bare Ru(0001), reaction Ta(NtBu)(NMe2)3 → Ta(NtBu)(NMe2)2* + NMe2* (Ta(NtBu)(NMe2)3 = (tert-butylimido)tris(dimethylamido)tantalum), 1.01 nm² cell
functional: r²SCAN+rVV10
remark: crowded by its periodic images
Bader charge of the reacting Ru atom at the transition state: 0.22 e
Bader charge of the reacting Ta atom at the transition state: 2.10 e
Bader charge of the reacting N atom at the transition state: -1.05 e